| formula | space group | case | functional | remark | result |
|---|---|---|---|---|---|
| Ca3SbN | P6_3/mmc | wavelength: 980, thickness: 1500, diameter: 30, bias: 3, gap: HSE06, bands: semilocal | AMSET (on r2SCAN's bands) | - | μ_e in the photodiode 44.1 cm²/Vs; hole mobility in the photodiode 123.7 cm²/Vs |
| Ga2Sr3N4 | Pnna | wavelength: 355, thickness: 2000, diameter: 50, bias: 3, gap: HSE06, bands: semilocal, shift: 0.34 | AMSET (on r2SCAN's bands) | with an input set by hand | μ_e in the photodiode 69.6 cm²/Vs; hole mobility in the photodiode 1.4 cm²/Vs |
| Hf2Ba3O7 | I4/mmm | - | AMSET (on r2SCAN's bands) | - | μ_e in the photodiode 28.2 cm²/Vs; hole mobility in the photodiode 4.8 cm²/Vs |
| SiSe (silicon monoselenide) | Cmc2_1 | - | AMSET (on HSE06's bands) | - | μ_e in the photodiode 75.5 cm²/Vs; hole mobility in the photodiode 27.5 cm²/Vs |
| Zn3BeO4 | I-42m | - | AMSET (on HSE06's bands) | - | μ_e in the photodiode 195.4 cm²/Vs; hole mobility in the photodiode 15.7 cm²/Vs |
| Ge2MoO5 | P2_1/c | - | AMSET (on r2SCAN's bands) | - | μ_e in the photodiode 2.4 cm²/Vs; hole mobility in the photodiode 2.6 cm²/Vs |
| NaInP2Se6 | P-31c | wavelength: 213, thickness: 1000, diameter: 30, bias: 2, gap: HSE06, bands: semilocal | AMSET (on r2SCAN's bands) | - | μ_e in the photodiode 72.7 cm²/Vs; hole mobility in the photodiode 4.5 cm²/Vs |
| SbSeI | Pnma | - | AMSET (on r2SCAN's bands) | - | μ_e in the photodiode 34.8 cm²/Vs; hole mobility in the photodiode 6.3 cm²/Vs |
| KScS2O8 | C2/m | wavelength: 160, thickness: 2000, diameter: 80, bias: 5, gap: HSE06, bands: semilocal | AMSET (on r2SCAN's bands) | - | μ_e in the photodiode 1.4 cm²/Vs; hole mobility in the photodiode 1.2 cm²/Vs |
| Pb2WO5 | P21/c | - | AMSET (on r2SCAN's bands) | - | μ_e in the photodiode 2.7 cm²/Vs; hole mobility in the photodiode 4.0 cm²/Vs |
| Ba5B4O10F2 | C2/c | - | AMSET (on r2SCAN's bands) | - | μ_e in the photodiode 4.5 cm²/Vs; hole mobility in the photodiode 0.4 cm²/Vs |
| Ba2OTe | P4/nmm | - | AMSET (on r2SCAN's bands) | - | μ_e in the photodiode 24.5 cm²/Vs; hole mobility in the photodiode 6.7 cm²/Vs |
| hexagonal GaTe | P63/mmc | - | AMSET (on r2SCAN's bands) | - | μ_e in the photodiode 323.7 cm²/Vs; hole mobility in the photodiode 266.4 cm²/Vs |
| MgSb2Se4 | R-3m | - | AMSET (on HSE06's bands) | - | μ_e in the photodiode 172.7 cm²/Vs; hole mobility in the photodiode 38.8 cm²/Vs |
| InYBa2Te5 | Cmc2_1 | - | AMSET (on r2SCAN's bands) | - | μ_e in the photodiode 66.2 cm²/Vs; hole mobility in the photodiode 21.3 cm²/Vs |
| Ba2PdAs2O8 | C2/m | - | AMSET (on r2SCAN's bands) | - | μ_e in the photodiode 1.7 cm²/Vs; hole mobility in the photodiode 0.6 cm²/Vs |
| Al4GeO8 | C2/m | - | AMSET (on r2SCAN's bands) | - | μ_e in the photodiode 169.2 cm²/Vs; hole mobility in the photodiode 5.4 cm²/Vs |
| SnCdCuAgS4 | I-4 | wavelength: 850, thickness: 800, diameter: 10, bias: 2.8, gap: G0W0, bands: hse06 | AMSET (on HSE06's bands) | - | μ_e in the photodiode 523.8 cm²/Vs; hole mobility in the photodiode 40.4 cm²/Vs |
| stannite-type ZnCu2SiTe4 | - | - | AMSET (on HSE06's bands) | - | μ_e in the photodiode 528.9 cm²/Vs; hole mobility in the photodiode 276.2 cm²/Vs |
| arsenopyrite-type RuSbS | - | - | AMSET (on r2SCAN's bands) | - | μ_e in the photodiode 28.6 cm²/Vs; hole mobility in the photodiode 98.1 cm²/Vs |
| Zn2BaO3 | Immm | - | AMSET (on r2SCAN's bands) | - | μ_e in the photodiode 79.5 cm²/Vs; hole mobility in the photodiode 12.5 cm²/Vs |
| PbUO4 (lead uranate) | Pbcm | - | AMSET (on r2SCAN's bands) | - | μ_e in the photodiode 0.3 cm²/Vs; hole mobility in the photodiode 9.4 cm²/Vs |
| GaGeO3 | P-31m | - | AMSET (on r2SCAN's bands) | - | μ_e in the photodiode 185.5 cm²/Vs; hole mobility in the photodiode 32.8 cm²/Vs |
| MgGeAs2 (magnesium germanium arsenide) | I-42d | wavelength: 940, thickness: 600, diameter: 5, bias: 1.2, gap: HSE06, bands: hse06, shift: -0.18 | AMSET (on HSE06's bands) | with an input set by hand | μ_e in the photodiode 2747.1 cm²/Vs; hole mobility in the photodiode 390.6 cm²/Vs |
| chalcopyrite AgAlSe2 | I-42d | wavelength: 355, thickness: 2000, diameter: 50, bias: 3, gap: HSE06, bands: semilocal, hole mobility: 310 | AMSET (on r2SCAN's bands) | with an input set by hand | μ_e in the photodiode 312.4 cm²/Vs |
| BaTeS3 | Pnma | - | AMSET (on r2SCAN's bands) | - | μ_e in the photodiode 5.0 cm²/Vs; hole mobility in the photodiode 5.1 cm²/Vs |
| CdMg2O3 | P-3m1 | - | AMSET (on r2SCAN's bands) | - | μ_e in the photodiode 174.2 cm²/Vs; hole mobility in the photodiode 10.4 cm²/Vs |
| ZnNa2O2 | P2_1/c | - | AMSET (on r2SCAN's bands) | - | μ_e in the photodiode 74.7 cm²/Vs; hole mobility in the photodiode 2.6 cm²/Vs |
| ordered AgInTe0.5S1.5 | C2 | wavelength: 940, thickness: 600, diameter: 5, bias: 1.2, gap: G0W0, bands: hse06 | AMSET (on HSE06's bands) | - | μ_e in the photodiode 384.3 cm²/Vs; hole mobility in the photodiode 34.8 cm²/Vs |
| scheelite-type barium molybdate | - | - | AMSET (on r2SCAN's bands) | - | μ_e in the photodiode 1.5 cm²/Vs; hole mobility in the photodiode 0.9 cm²/Vs |
| InYSe3 | Pnma | wavelength: 850, thickness: 600, diameter: 5, bias: 1.2, gap: HSE06, bands: hse06 | AMSET (on HSE06's bands) | - | μ_e in the photodiode 59.1 cm²/Vs; hole mobility in the photodiode 8.8 cm²/Vs |
| ScAg5Sr2S6 | C2/m | - | AMSET (on r2SCAN's bands) | - | μ_e in the photodiode 17.3 cm²/Vs; hole mobility in the photodiode 10.3 cm²/Vs |